First-principles data

BaTl2O4 (P2_1/m, No. 11) by r2SCANh → static εr 16
rutile VO2 (P4_2/mnm, No. 136), double counting: following, bands: r2scan, kelvin: 600, wavelength: 633 by r2SCAN+DMFT at 600 K with no U on the anions → paramagnetic gap from the DMFT optics calculation 0.0 eV, DMFT reflectance at 633 nm 9 %, α(633 nm) from DMFT 8.4 per μm, conductivity spectral weight from 0 to 0.5 eV in DMFT, normalised to its band-theory value 68 %, α_sol (flat metal surface, DMFT) 62 %, light transmittance τv (10 nm film, DMFT) 80 %; vs lab value: VO2 (P21/c): band gap 0.7 eV (300 K)